Simulation summary

compound & space group & method & result & expt. \\
\hline
PaRh2Cu & P4/mmm & GGA-PBEsol & calculated band gap 0.0 eV & - \\
Ba5SrC12O12N12 & P-1 & r2SCAN+rVV10 & volume 13 Å³/atom & - \\
PrRhTl4Pb & P4/mmm & r2SCAN+rVV10 & formation energy -0.3 eV/atom & - \\
Th5SiSb3 & P63/mcm & r2SCAN+rVV10 & volume 28 Å³/atom & - \\
Sc2GeI2 & R-3m & phonons at Γ and the response to a field (r2SCAN+rVV10) & static permittivity, as AMSET was given it 20.2; polar phonon's effective energy 31 meV & - \\
Si12O23 & P1 & r²SCAN & holes' distance to the next band at their edge 0.68 eV; electrons' least distance to the next band, among the states near their edge 0.41 eV; holes' least distance to the next band, among the states near their edge 0.53 eV; distance from the electrons' edge to the other spin's 0.00 eV; distance from the holes' edge to the other spin's 0.00 eV; mean mass of the heavier carrier 9.73 mₑ & - \\
thallium monotelluride & Fm-3m & r2SCAN+rVV10 & density 8.69 g/cm³; cohesive energy 2.65 eV/atom; states at Fermi level 0.501 per eV per atom & TlTe (tetragonal, I4/mcm): density 8.42 g/cm³ \\
ordered CuTe0.5Se0.5 & P4mm & GGA-PBEsol & magnetic moment 0.0 μB/atom & - \\